{"compound": "InAl3As2Sb2", "space_group": "P3m1, no. 156", "method": "DFT-HSE06", "theoretical band gap Eg [eV]": 0.4}
{"compound": "barium fluorotitanate (BaTiF6)", "system": "(11-20) slab, t ≈ 7 Å, outermost F atoms replaced with H", "method": "DFT-PBEsol", "theoretical band gap Eg [eV]": 2.5}
{"compound": "La5Zn4Al", "space_group": "P4/mmm", "system": "(101) surface, 10.9 Å film", "method": "HSE12", "theoretical band gap Eg [eV]": 0.0}
{"compound": "RbEuS2(11-20) slab", "space_group": "R-3m, no. 166", "system": "t_film = 4.1 Å", "method": "DFT-HSE06", "theoretical band gap Eg [eV]": 1.4}
{"compound": "Hf4PdCu(110) slab", "space_group": "P4/mmm, no. 123", "system": "t_film = 4.5 Å", "method": "DFT-HSE06", "theoretical band gap Eg [eV]": 0.0}
{"compound": "TiNbMoCo(010) slab", "space_group": "Imm2, no. 44", "system": "t_film = 8.5 Å", "method": "DFT-r2SCAN", "theoretical band gap Eg [eV]": 0.0}
{"compound": "Mg5HfAu6", "space_group": "C2/m", "system": "(100) surface, 13.9 Å film", "method": "DFT-PBEsol", "theoretical band gap Eg [eV]": 0.0}
{"compound": "CuPd6AuSn4", "space_group": "P-3m1", "system": "(10-10) surface, 11.7 Å film", "method": "DFT-HSE06", "theoretical band gap Eg [eV]": 0.0}
{"compound": "TiFeH", "space_group": "Pmma, no. 51", "method": "PBEsol+DMFT", "theoretical band gap Eg [eV]": 0.0}
{"compound": "WMo3Se4Te4", "space_group": "Cm, no. 8", "method": "r2SCAN+D3(BJ)", "theoretical band gap Eg [eV]": 0.9}
{"compound": "V2OH4", "space_group": "C2/m, no. 12", "method": "vdW-DF2", "theoretical band gap Eg [eV]": 0.0}
{"compound": "SrRuSn3(100) slab", "space_group": "I4mm, no. 107", "system": "t_film = 7.2 Å", "method": "DFT-HSE06", "theoretical band gap Eg [eV]": 0.0}
{"compound": "NbW4", "space_group": "I4/m", "method": "DFT-HSE06", "theoretical band gap Eg [eV]": 0.0}
{"compound": "RbNa4I5(010) slab", "space_group": "C2/m, no. 12", "system": "t_film = 6.9 Å", "method": "DFT-r2SCAN", "theoretical band gap Eg [eV]": 3.7}
{"compound": "antifluorite magnesium methanide(111) slab", "system": "t_film = 18.8 Å", "method": "BEEF-vdW", "theoretical band gap Eg [eV]": 0.7}
{"compound": "Ga3Bi(10-10) slab", "space_group": "P63/mmc, no. 194", "system": "t_film = 11.4 Å", "method": "OFR2", "theoretical band gap Eg [eV]": 0.0}